r²SCAN+rVV10 with PBEsol's Born charges and ε∞ run on TiO2:Sr,Ta (rutile, 1 Sr_Ti + 2 Ta_Ti in 16 f.u.), lowest arrangement found, stress-free, space group P1, the ideal rutile cell's axes a ≤ b, single domain at 0 K and fixed strain (remark: this method missed its lab check; the rutile cell can't hold a distortion that may lower it; the cell is polar, so this may be a frozen ferroelectric's response; undoped rutile TiO2 comes out much too soft) finished: smallest principal component of the static permittivity tensor = 117, middle eigenvalue of the static dielectric tensor = 130, static dielectric constant εs (largest principal component) = 184
DFT-LDA run on TiO2:Y,P (rutile, 1 Y_Ti + 1 P_Ti in 16 f.u.), lowest arrangement found, stress-free, space group P1, the ideal rutile cell's axes a ≤ b, single domain at 0 K and fixed strain (remark: the same calculation in r2SCAN+rVV10 missed its lab check; the rutile cell can't hold a distortion that may lower it; the cell is polar, so this may be a frozen ferroelectric's response; undoped rutile TiO2 comes out much too soft) finished: smallest principal component of the static permittivity tensor = 98.0, middle eigenvalue of the static dielectric tensor = 121, static dielectric constant εs (largest principal component) = 167
DFT-LDA run on Ruddlesden-Popper Sr4Ti3O10 with 2 Sr replaced by Ca per 2 formula units, lowest arrangement found, stress-free, space group Pc, the ideal Ruddlesden-Popper cell's axes a ≤ b, single domain at 0 K and fixed strain (remark: the same calculation in r2SCAN+rVV10 missed its lab check; the Ruddlesden-Popper cell can't hold tilts that may lower it; the cell is polar, so this may be a frozen ferroelectric's response) finished: smallest principal component of the static permittivity tensor = 34.9, middle eigenvalue of the static dielectric tensor = 99.4, static dielectric constant εs (largest principal component) = 119
r²SCAN+rVV10 with PBEsol's Born charges and ε∞ run on TiO2:Sc,P (rutile, 1 Sc_Ti + 1 P_Ti in 16 f.u.), lowest arrangement found, stress-free, space group Fmm2, the ideal rutile cell's axes a ≤ b, single domain at 0 K and fixed strain (remark: this method missed its lab check; a very soft mode makes the permittivity uncertain along one axis; functionals disagree on whether it's polar; the cell is polar, so this may be a frozen ferroelectric's response; undoped rutile TiO2 comes out much too soft) finished: smallest principal component of the static permittivity tensor = 128, middle eigenvalue of the static dielectric tensor = 328, static dielectric constant εs (largest principal component) = 610